Simulation summary

CrSnTaO₆ (P3̄1c, no. 163) was studied in r2SCAN+U, where its shear modulus equals 107 GPa, its Young's modulus equals 271 GPa, its Poisson ratio equals 0.27, its density equals 7.41 g/cm³, its hydrostatic bulk modulus equals 192 GPa and its universal anisotropy index equals 0.25. Within r2SCAN+rVV10, CsNp₂Cl₆ (C2/m, no. 12) is found to have a volume of 37.5 Å³/atom. Tl₃Mn₂CrTe₆ (C2/m, no. 12) was studied in r2SCAN+rVV10, where its states at Fermi level with spin-orbit coupling equals 0.38 per eV per atom. Within r²SCAN, CuPtSbS2 (Cmc21) is found to have a volume of 19.1 Å³/atom.